r2SCAN meta-GGA run on In2O3 (Ia-3) at a substitutional Se doping level of 1.9×10²¹/cm³ (6.25% of In positions), periodic array of neutral dopants, site beside 6 O, at the undoped r2SCAN lattice, lowest competing form, site symmetry 2 (remark: not checked against measurements) finished: energy difference from the preferred form (site symmetry 1) = 0.26 eV, mean NN distance dNN of Se = 2.141 Å, smallest first-neighbour distance around selenium = 1.805 Å, longest first-neighbour distance around the selenium atom = 2.388 Å, displacement Δr of Se relative to the host lattice site = 0.15 Å